Simulation summary

When Cd<sub>5</sub>Te<sub>4</sub>S in R3m is calculated with AMSET without the carriers' screening of phonons (r2SCAN's bands fitted to HSE06's, with spin-orbit coupling), the μ<sub>n</sub> at 600 K from AMSET is 137 cm² V⁻¹ s⁻¹, the peak n-type thermoelectric power factor S²σ at 600 K from AMSET is 3.2 μW/(cm K²), the S (AMSET, n<sub>e</sub> = 10¹⁹ cm⁻³, T = 600 K) is -145 μV/K, the maximum n-type thermoelectric figure of merit at 600 K for an assumed κ<sub>L</sub> is 0.17, the electron mobility μ<sub>e</sub> at 600 K along the second-highest-mobility axis (AMSET) is 138 cm² V⁻¹ s⁻¹ and the polar optical phonon scattering rate of electrons in the pure crystal at 600 K is 79.7 per ps.
We ran r2SCAN+rVV10 on ScNbNi<sub>2</sub>Sn<sub>2</sub> in R3m and found that its average volume per atom is 18.1 Å3/atom.